tetragonal Pt₂Pd₃ (space group I4/mmm, No. 139), neutral missing Pd atom (next to 8 Pd and 4 Pt), cell size N_atoms = 25 by OFR2 → mean density of states in a window of roughly ±0.4 eV centred on EF 1.605 states/eV per atom